NbO in Pm-3m, Ga substituting for Nb, 1 in 12; r²SCAN; density of states within about 0.4 eV of the Fermi energy: 0.315 states/eV per atom
TaW in Fd-3m; r²SCAN; formation energy from the elements: -0.06 eV/atom
InGa5P6 in Pmm2, P_Ga^{0} (site 3 of 3), 24-atom simulation cell, with respect to the elemental phases; TM (remark: doubtful: it includes the strain energy of another functional's geometry); formation energy: 2.82 eV
Co6GaAl5 in Cmmm; PBEsol; volume per atom: 11.3 Å3/atom